Computed values

transition-state theory on ωB97M-V//PBE0-D3(BJ) predicts that the gas-phase reaction Pt(MeCp)Me3 + HF → PtMe3F + MeCpH (remark: not checked against measurements; the saddle lies below the separated products; the barrier from the reactants' complex may be much higher) has a log10 of the rate per molecule in s⁻¹ under 100 Pa of the co-reactant (200 °C) of -5.0, a log10 of the rate per molecule in s⁻¹ under 100 Pa of the co-reactant (300 °C) of -3.5 and a log10 of the rate per molecule in s⁻¹ under 100 Pa of the co-reactant (400 °C) of -2.6.
transition-state theory on PBE0-D3(BJ) gives the gas-phase reaction ZnF2 + NH3 → ZnF(NH2) + HF (remark: not checked against measurements; the saddle lies below the separated products; the reactants first form a complex; the barrier from the reactants' complex may be much higher) a log10 of the rate per molecule in s⁻¹ under 100 Pa of the co-reactant (200 °C) of 3.7, a log10 of the rate per molecule in s⁻¹ under 100 Pa of the co-reactant (300 °C) of 4.4 and a log10 of the rate per molecule in s⁻¹ under 100 Pa of the co-reactant (400 °C) of 4.7.
transition-state theory on PBE0-D3(BJ) gives the gas-phase reaction Si(OiPr)4 + NH3 → Si(NH2)(OiPr)3 + iPrOH (remark: not checked against measurements; the barrier from the reactants' complex may be much higher) a log10 of the rate per molecule in s⁻¹ under 100 Pa of the co-reactant (200 °C) of -11.2, a log10 of the rate per molecule in s⁻¹ under 100 Pa of the co-reactant (300 °C) of -8.9 and a log10 of the rate per molecule in s⁻¹ under 100 Pa of the co-reactant (400 °C) of -7.2.
transition-state theory on r²SCAN-D4//PBE0-D3(BJ) gives the gas-phase reaction Ti(NEtMe)4 + H2O → Ti(NEtMe)3(OH) + HNEtMe (remark: not checked against measurements; the barrier from the reactants' complex may be much higher) a log10 of the rate per molecule in s⁻¹ under 100 Pa of the co-reactant (200 °C) of 0.9, a log10 of the rate per molecule in s⁻¹ under 100 Pa of the co-reactant (300 °C) of 1.0 and a log10 of the rate per molecule in s⁻¹ under 100 Pa of the co-reactant (400 °C) of 1.1.
transition-state theory on PBE0-D3(BJ) predicts that the gas-phase reaction Sc(OMe)3 + H2O → Sc(OH)(OMe)2 + MeOH (remark: not checked against measurements; the saddle lies below the separated products; the reactants first form a complex; the barrier from the reactants' complex may be much higher) has a log10 of the rate per molecule in s⁻¹ under 100 Pa of the co-reactant (200 °C) of 6.8.
transition-state theory on PBE0-D3(BJ) predicts that the gas-phase reaction HfCl4 + H2S → HfCl3(SH) + HCl (remark: not checked against measurements; the saddle lies below the separated products; the barrier from the reactants' complex may be much higher) has a log10 of the rate per molecule in s⁻¹ under 100 Pa of the co-reactant (200 °C) of -2.8, a log10 of the rate per molecule in s⁻¹ under 100 Pa of the co-reactant (300 °C) of -1.7 and a log10 of the rate per molecule in s⁻¹ under 100 Pa of the co-reactant (400 °C) of -0.9.
transition-state theory on CCSD(T)//PBE0-D3(BJ) predicts that the gas-phase reaction Sb(SiMe3)3 + HF → Sb(SiMe3)2F + SiHMe3 (remark: not checked against measurements; the barrier from the reactants' complex may be much higher) has a log10 of the rate per molecule in s⁻¹ under 100 Pa of the co-reactant (200 °C) of -19.3, a log10 of the rate per molecule in s⁻¹ under 100 Pa of the co-reactant (300 °C) of -15.4 and a log10 of the rate per molecule in s⁻¹ under 100 Pa of the co-reactant (400 °C) of -12.5.
transition-state theory on ωB97M(2)//PBE0-D3(BJ) predicts that the gas-phase reaction Rh(allyl)(C2H4)2 + H2 → RhH(C2H4)2 + propene (remark: not checked against measurements; the saddle lies below the separated products; oxidative addition wasn't searched) has a log10 of the rate per molecule in s⁻¹ under 100 Pa of the co-reactant (200 °C) of -1.4, a log10 of the rate per molecule in s⁻¹ under 100 Pa of the co-reactant (300 °C) of -0.5 and a log10 of the rate per molecule in s⁻¹ under 100 Pa of the co-reactant (400 °C) of 0.1.
transition-state theory on CCSD(T)//PBE0-D3(BJ) gives the gas-phase reaction GaBr3 + H2S → GaBr2(SH) + HBr (remark: not checked against measurements; the saddle lies below the separated products; the barrier from the reactants' complex may be much higher) a log10 of the rate per molecule in s⁻¹ under 100 Pa of the co-reactant (200 °C) of -0.5, a log10 of the rate per molecule in s⁻¹ under 100 Pa of the co-reactant (300 °C) of 0.0 and a log10 of the rate per molecule in s⁻¹ under 100 Pa of the co-reactant (400 °C) of 0.4.
transition-state theory on ωB97M(2)//PBE0-D3(BJ) predicts that the gas-phase reaction Si(nPr)Cl3 + HF → SiFCl3 + C3H8 (remark: not checked against measurements; the barrier from the reactants' complex may be much higher) has a log10 of the rate per molecule in s⁻¹ under 100 Pa of the co-reactant (200 °C) of -17.3, a log10 of the rate per molecule in s⁻¹ under 100 Pa of the co-reactant (300 °C) of -13.9 and a log10 of the rate per molecule in s⁻¹ under 100 Pa of the co-reactant (400 °C) of -11.4.
transition-state theory on ωB97M-V//PBE0-D3(BJ) gives the gas-phase reaction AlHMe2 + H2O → AlMe2(OH) + H2 (remark: not checked against measurements; the reactants first form a complex; the barrier from the reactants' complex may be much higher) a log10 of the rate per molecule in s⁻¹ under 100 Pa of the co-reactant (200 °C) of 5.0, a log10 of the rate per molecule in s⁻¹ under 100 Pa of the co-reactant (300 °C) of 4.6 and a log10 of the rate per molecule in s⁻¹ under 100 Pa of the co-reactant (400 °C) of 4.3.
transition-state theory on CCSD(T)//PBE0-D3(BJ) gives the gas-phase reaction CdMe2 + H2O → CdMe(OH) + CH4 (remark: not checked against measurements; the barrier from the reactants' complex may be much higher) a log10 of the rate per molecule in s⁻¹ under 100 Pa of the co-reactant (200 °C) of -6.3, a log10 of the rate per molecule in s⁻¹ under 100 Pa of the co-reactant (300 °C) of -4.4 and a log10 of the rate per molecule in s⁻¹ under 100 Pa of the co-reactant (400 °C) of -3.1.
transition-state theory on ωB97M(2)//PBE0-D3(BJ) predicts that the gas-phase reaction Ga(NMe2)3 + H2O → Ga(NMe2)2(OH) + HNMe2 (remark: not checked against measurements; the reactants first form a complex; the barrier from the reactants' complex may be much higher) has a log10 of the rate per molecule in s⁻¹ under 100 Pa of the co-reactant (200 °C) of 4.1, a log10 of the rate per molecule in s⁻¹ under 100 Pa of the co-reactant (300 °C) of 3.9 and a log10 of the rate per molecule in s⁻¹ under 100 Pa of the co-reactant (400 °C) of 3.7.
transition-state theory on r²SCAN-D4//PBE0-D3(BJ) predicts that the gas-phase reaction TeF2 + NH3 → TeF(NH2) + HF (remark: not checked against measurements; the barrier from the reactants' complex may be much higher) has a log10 of the rate per molecule in s⁻¹ under 100 Pa of the co-reactant (200 °C) of -3.1, a log10 of the rate per molecule in s⁻¹ under 100 Pa of the co-reactant (300 °C) of -2.1 and a log10 of the rate per molecule in s⁻¹ under 100 Pa of the co-reactant (400 °C) of -1.5.
transition-state theory on PBE0-D3(BJ) gives the gas-phase reaction Cu(dmap)2 + HF → CuF(dmap) + Hdmap (dmap: 1-dimethylamino-2-propoxo) (remark: not checked against measurements; the saddle lies below the separated products; the reactants first form a complex; the barrier from the reactants' complex may be much higher) a log10 of the rate per molecule in s⁻¹ under 100 Pa of the co-reactant (200 °C) of 5.8, a log10 of the rate per molecule in s⁻¹ under 100 Pa of the co-reactant (300 °C) of 6.6 and a log10 of the rate per molecule in s⁻¹ under 100 Pa of the co-reactant (400 °C) of 6.5.
transition-state theory on ωB97M(2)//PBE0-D3(BJ) predicts that the gas-phase reaction Zr(NEt2)4 + HF → ZrF(NEt2)3 + HNEt2 (remark: not checked against measurements; the reactants first form a complex; the barrier from the reactants' complex may be much higher) has a log10 of the rate per molecule in s⁻¹ under 100 Pa of the co-reactant (200 °C) of 6.1, a log10 of the rate per molecule in s⁻¹ under 100 Pa of the co-reactant (300 °C) of 5.4 and a log10 of the rate per molecule in s⁻¹ under 100 Pa of the co-reactant (400 °C) of 4.9.
transition-state theory on ωB97M-V//PBE0-D3(BJ) predicts that the gas-phase reaction Si(nPr)(OMe)3 + NH3 → Si(NH2)(OMe)3 + C3H8 (remark: not checked against measurements; the barrier from the reactants' complex may be much higher) has a log10 of the rate per molecule in s⁻¹ under 100 Pa of the co-reactant (200 °C) of -22.4, a log10 of the rate per molecule in s⁻¹ under 100 Pa of the co-reactant (300 °C) of -18.2 and a log10 of the rate per molecule in s⁻¹ under 100 Pa of the co-reactant (400 °C) of -15.2.
transition-state theory on ωB97M(2)//PBE0-D3(BJ) gives the gas-phase reaction Ge2H6 + H2O → GeH2(GeH3)(OH) + H2 (remark: not checked against measurements; the barrier from the reactants' complex may be much higher) a log10 of the rate per molecule in s⁻¹ under 100 Pa of the co-reactant (200 °C) of -19.2, a log10 of the rate per molecule in s⁻¹ under 100 Pa of the co-reactant (300 °C) of -15.2 and a log10 of the rate per molecule in s⁻¹ under 100 Pa of the co-reactant (400 °C) of -12.4.
transition-state theory on r²SCAN-D4//PBE0-D3(BJ) gives the gas-phase reaction Al(NEt2)3 + H2S → Al(NEt2)2(SH) + HNEt2 (remark: not checked against measurements; the reactants first form a complex; the barrier from the reactants' complex may be much higher) a log10 of the rate per molecule in s⁻¹ under 100 Pa of the co-reactant (200 °C) of 3.9, a log10 of the rate per molecule in s⁻¹ under 100 Pa of the co-reactant (300 °C) of 3.5 and a log10 of the rate per molecule in s⁻¹ under 100 Pa of the co-reactant (400 °C) of 3.3.
transition-state theory on ωB97M-V//PBE0-D3(BJ) predicts that the gas-phase reaction ZrCp2Cl2 + H2O → ZrCpCl2(OH) + CpH (remark: not checked against measurements; the barrier from the reactants' complex may be much higher) has a log10 of the rate per molecule in s⁻¹ under 100 Pa of the co-reactant (200 °C) of -8.0, a log10 of the rate per molecule in s⁻¹ under 100 Pa of the co-reactant (300 °C) of -6.2 and a log10 of the rate per molecule in s⁻¹ under 100 Pa of the co-reactant (400 °C) of -4.8.
transition-state theory on ωB97M(2)//PBE0-D3(BJ) predicts that the gas-phase reaction Ru(Me-amd)3 + H2O → Ru(OH)(Me-amd)2 + HMe-amd (Me-amd: N,N'-dimethylacetamidinato) (remark: not checked against measurements; the saddle lies below the separated products; the barrier from the reactants' complex may be much higher) has a log10 of the rate per molecule in s⁻¹ under 100 Pa of the co-reactant (200 °C) of -2.7, a log10 of the rate per molecule in s⁻¹ under 100 Pa of the co-reactant (300 °C) of -0.6 and a log10 of the rate per molecule in s⁻¹ under 100 Pa of the co-reactant (400 °C) of -0.1.
transition-state theory on PBE0-D3(BJ)//ωB97M-V gives the gas-phase reaction Te(OtBu)2 + H2O → Te(OH)(OtBu) + tBuOH (remark: not checked against measurements; the barrier from the reactants' complex may be much higher) a log10 of the rate per molecule in s⁻¹ under 100 Pa of the co-reactant (200 °C) of -3.8, a log10 of the rate per molecule in s⁻¹ under 100 Pa of the co-reactant (300 °C) of -2.7 and a log10 of the rate per molecule in s⁻¹ under 100 Pa of the co-reactant (400 °C) of -2.0.
transition-state theory on r²SCAN-D4//PBE0-D3(BJ) gives the gas-phase reaction B(OtBu)3 + H2O → B(OH)(OtBu)2 + tBuOH (remark: not checked against measurements; the barrier from the reactants' complex may be much higher) a log10 of the rate per molecule in s⁻¹ under 100 Pa of the co-reactant (200 °C) of -7.5, a log10 of the rate per molecule in s⁻¹ under 100 Pa of the co-reactant (300 °C) of -5.8 and a log10 of the rate per molecule in s⁻¹ under 100 Pa of the co-reactant (400 °C) of -4.6.
transition-state theory on PBE0-D3(BJ) gives the gas-phase reaction Ga(NEt2)3 + HF → GaF(NEt2)2 + HNEt2 (remark: not checked against measurements; the reactants first form a complex; the barrier from the reactants' complex may be much higher; at the collision or kT/h limit) a log10 of the rate per molecule in s⁻¹ under 100 Pa of the co-reactant (300 °C) of 6.9.